Calculated properties

transition-state theory on r2SCAN+rVV10 run on germanium (100) surface, 2×1 dimer reconstruction, with one hydrogen atom on each dimer atom, MoF6 adsorbed, 1.28 nm² supercell (remark: not checked against measurements; an electron probably moves on adsorption) finished: Arrhenius activation energy of molecular desorption at 250 °C = 0.58 eV, log10 of the pre-exponential for desorption of the adsorbed molecule without reaction, in s⁻¹, at 250 °C = 14.7, log10[k_des,mol (s⁻¹)] at 150 °C = 7.7, log10[k_des,mol (s⁻¹)] at 250 °C = 9.1, log10[k_des,mol (s⁻¹)] at 350 °C = 10.0, log10[k_des,mol (s⁻¹)] at 450 °C = 10.6
transition-state theory on ωB97M-V//r2SCAN+rVV10 run on hydroxylated monoclinic ZrO2(-111), with 4.5 bridging OH per nm², carrying the product of O-H* + Ru(PhEt)(Et-chd) → O-Ru(PhEt)(Et-chd·H)*, H2 adsorbed, 1.33 nm² supercell (remark: not checked against measurements) finished: Arrhenius activation energy of molecular desorption at 250 °C = 0.18 eV, log10[k_des,mol (s⁻¹)] at 150 °C = 11.7, log10[k_des,mol (s⁻¹)] at 250 °C = 12.2, log10[k_des,mol (s⁻¹)] at 350 °C = 12.4, log10[k_des,mol (s⁻¹)] at 450 °C = 12.6
transition-state theory on optB88-vdW//r2SCAN+rVV10 run on dehydrated a-SiO2 (1.4 free OH nm⁻², strained and exposed Si), bis(cyclopentadienyl)ruthenium adsorbed, 1.45 nm² supercell (remark: not checked against measurements; one patch of a glass that a learned potential made; the slab has a lower form) finished: Arrhenius activation energy of molecular desorption at 250 °C = 0.82 eV, log10[k_des,mol (s⁻¹)] at 150 °C = 6.6, log10[k_des,mol (s⁻¹)] at 250 °C = 8.4, log10[k_des,mol (s⁻¹)] at 350 °C = 9.7, log10[k_des,mol (s⁻¹)] at 450 °C = 10.6
transition-state theory on optB88-vdW//r2SCAN+rVV10 run on native cobalt oxide, modelled as wurtzite CoO(0001) with 5.7 bridging OH/nm², H2O adsorbed on a full inhibitor layer of 3-hexyne (bound by hexyne + H* → C6H11*; 2.8 per nm²), 1.40 nm² supercell (remark: r2SCAN+rVV10 missed its lab check on layers' densities and losses; includes a rearrangement of the surface; this method nearly closes the oxide's gap) finished: Arrhenius activation energy of molecular desorption at 250 °C = 0.70 eV, log10[k_des,mol (s⁻¹)] at 150 °C = 8.8, log10[k_des,mol (s⁻¹)] at 250 °C = 10.4, log10[k_des,mol (s⁻¹)] at 350 °C = 11.5, log10[k_des,mol (s⁻¹)] at 450 °C = 12.2
transition-state theory on optB88-vdW//r2SCAN+rVV10 run on clean (110) surface of tungsten, tricarbonyl(cycloheptatriene)molybdenum adsorbed on a full inhibitor layer of butanal (bound by butanal → C4H7O* + ½ H2; 4.0 per nm²), less one molecule per cell,, 1.48 nm² supercell (remark: not checked against measurements; the adsorbed molecule has taken so much charge that it has all but reacted; the inhibitors move aside, over an unknown barrier; with estimated vibrations) finished: Arrhenius activation energy of molecular desorption at 250 °C = 2.76 eV, log10[k_des,mol (s⁻¹)] at 150 °C = -11.3, log10[k_des,mol (s⁻¹)] at 250 °C = -5.0, log10[k_des,mol (s⁻¹)] at 350 °C = -0.7
transition-state theory on HSE06-D3(BJ)//r2SCAN+rVV10 run on β-Si3N4(0001) with 6.0 Si-H and 6.0 NH per nm², bis(cyclopentadienyl)ruthenium adsorbed, 1.50 nm² cell (remark: not checked against measurements) finished: Arrhenius activation energy of molecular desorption at 250 °C = 0.65 eV, log10[k_des,mol (s⁻¹)] at 150 °C = 8.8, log10[k_des,mol (s⁻¹)] at 250 °C = 10.3, log10[k_des,mol (s⁻¹)] at 350 °C = 11.3, log10[k_des,mol (s⁻¹)] at 450 °C = 12.0
transition-state theory on rev-vdW-DF2//r2SCAN+rVV10 run on bare Cu(110), MoCl5 adsorbed on a full inhibitor layer of aniline (bound by aniline → C6H6N* + ½ H2; 3.7 per nm²), 1.08 nm² cell (remark: not checked against measurements; each molecule is taken to wait as the bound ion; it binds more strongly between the inhibitors; the adsorbed precursor is ionized, so this holds only at about one per cell; with estimated vibrations) finished: Arrhenius activation energy of molecular desorption at 400 °C = 1.02 eV, log10[k_des,mol (s⁻¹)] at 250 °C = 7.0, log10[k_des,mol (s⁻¹)] at 400 °C = 9.2, log10[k_des,mol (s⁻¹)] at 550 °C = 10.6
transition-state theory on ωB97M-V//r2SCAN+rVV10 run on non-crystalline HfO2 with an areal fluorine density of 6.7 atoms nm⁻², tricarbonyl(trimethylenemethane)ruthenium adsorbed on a full inhibitor layer of butanethiol (bound by BuSH + F* → C4H9S* + HF; 4.2 per nm²), less one molecule per cell,, 1.19 nm² supercell (remark: not checked against measurements; one patch of a glass that a learned potential made; the slab has a lower form; with estimated vibrations) finished: Arrhenius activation energy of molecular desorption at 250 °C = 0.74 eV, log10[k_des,mol (s⁻¹)] at 150 °C = 8.7, log10[k_des,mol (s⁻¹)] at 250 °C = 10.4, log10[k_des,mol (s⁻¹)] at 350 °C = 11.5
transition-state theory on r2SCAN+rVV10 run on clean (110) surface of molybdenum, MoCl5 adsorbed on a full inhibitor layer of benzoic acid (bound by PhCOOH → C7H5O2* + ½ H2; 2.0 per nm²), less one molecule per cell,, 1.54 nm² supercell (remark: not checked against measurements; the adsorbed precursor has a lower state, perhaps behind a barrier; with estimated vibrations) finished: Arrhenius activation energy of molecular desorption at 400 °C = 6.64 eV, log10 of the pre-exponential for desorption of the adsorbed molecule without reaction, in s⁻¹, at 400 °C = 18.1, log10[k_des,mol (s⁻¹)] at 250 °C = -46.0, log10[k_des,mol (s⁻¹)] at 400 °C = -31.7, log10[k_des,mol (s⁻¹)] at 550 °C = -22.6
transition-state theory on rev-vdW-DF2//r2SCAN+rVV10 run on clean (10-10) surface of ruthenium, MoCl5 adsorbed on a full inhibitor layer of aniline (bound by aniline → C6H6N* + ½ H2; 3.3 per nm²), less one molecule per cell,, 0.92 nm² supercell (remark: not checked against measurements; its electronic state is in doubt; r2SCAN+rVV10's magnetism here may be an artefact; with estimated vibrations) finished: Arrhenius activation energy of molecular desorption at 400 °C = 2.68 eV, log10[k_des,mol (s⁻¹)] at 250 °C = -7.1, log10[k_des,mol (s⁻¹)] at 400 °C = -1.3, log10[k_des,mol (s⁻¹)] at 550 °C = 2.3
transition-state theory on rev-vdW-DF2//r2SCAN+rVV10 run on bare TiC(100) surface, MoOCl4 adsorbed, 1.21 nm² supercell (remark: not checked against measurements) finished: Arrhenius activation energy of molecular desorption at 250 °C = 3.42 eV, log10[k_des,mol (s⁻¹)] at 150 °C = -22.0, log10[k_des,mol (s⁻¹)] at 250 °C = -14.2, log10[k_des,mol (s⁻¹)] at 350 °C = -8.9, log10[k_des,mol (s⁻¹)] at 450 °C = -5.1
transition-state theory on optB88-vdW//r2SCAN+rVV10 run on bare TiN(100) surface, bis(ethylcyclopentadienyl)ruthenium adsorbed on a full inhibitor layer of methanesulfonic acid (bound by MeSO3H → CH3SO3* + ½ H2; 5.6 per nm²), 1.78 nm² supercell (remark: not checked against measurements; with estimated vibrations) finished: Arrhenius activation energy of molecular desorption at 250 °C = 0.75 eV, log10[k_des,mol (s⁻¹)] at 150 °C = 9.3, log10[k_des,mol (s⁻¹)] at 250 °C = 11.0, log10[k_des,mol (s⁻¹)] at 350 °C = 12.2
transition-state theory on optB88-vdW//r2SCAN+rVV10 run on (0001) face of 4H-SiC with a single hydrogen atom on every outermost silicon, (1-ethyl-1,4-cyclohexadiene)(ethylbenzene)ruthenium adsorbed, 0.98 nm² supercell (remark: not checked against measurements; crowded by its periodic images; on the hexagonally stacked one of this polytype's two terraces) finished: Arrhenius activation energy of molecular desorption at 250 °C = 0.91 eV, log10[k_des,mol (s⁻¹)] at 150 °C = 6.9, log10[k_des,mol (s⁻¹)] at 250 °C = 9.0, log10[k_des,mol (s⁻¹)] at 350 °C = 10.4, log10[k_des,mol (s⁻¹)] at 450 °C = 11.4
transition-state theory on optB88-vdW//r2SCAN+rVV10 run on clean (111) surface of platinum, tetrakis(dimethylamido)hafnium adsorbed on a full inhibitor layer of pyridine (bound by pyridine → C5H4N* + ½ H2; 4.2 per nm²), less one molecule per cell,, 1.67 nm² supercell (remark: not checked against measurements; with estimated vibrations) finished: Arrhenius activation energy of molecular desorption at 250 °C = 0.96 eV, log10[k_des,mol (s⁻¹)] at 150 °C = 7.6, log10[k_des,mol (s⁻¹)] at 250 °C = 9.9, log10[k_des,mol (s⁻¹)] at 350 °C = 11.3
transition-state theory on rev-vdW-DF2//r2SCAN+rVV10 run on hydroxylated hexagonal La2O3(0001), with 10.0 OH per nm², HfCl4 adsorbed on a full inhibitor layer of aniline (bound by aniline + OH* → C6H6N* + H2O; 3.3 per nm²), less one molecule per cell,, 1.20 nm² cell (remark: not checked against measurements; the slab has a lower form; the surface has many forms, and lower ones may exist; with estimated vibrations) finished: Arrhenius activation energy of molecular desorption at 250 °C = 1.43 eV, log10[k_des,mol (s⁻¹)] at 150 °C = 2.2, log10[k_des,mol (s⁻¹)] at 250 °C = 5.4, log10[k_des,mol (s⁻¹)] at 350 °C = 7.6
transition-state theory on ωB97M-V//r2SCAN+rVV10 run on amorphous Al2O3 surface bearing 7.2 OH groups per nm², bis(acetylacetonato)dioxomolybdenum adsorbed on a full inhibitor layer of (dimethylamino)trimethylsilane (bound by SiMe3(NMe2) + H* → SiC3H9* + C2H7N; 2.7 per nm²), less one molecule per cell,, 1.11 nm² supercell (remark: not checked against measurements; crowded by its periodic images; one patch of a glass that a learned potential made; the slab has a lower form; with estimated vibrations) finished: Arrhenius activation energy of molecular desorption at 250 °C = 1.57 eV, log10[k_des,mol (s⁻¹)] at 150 °C = 2.1, log10[k_des,mol (s⁻¹)] at 250 °C = 5.6, log10[k_des,mol (s⁻¹)] at 350 °C = 8.1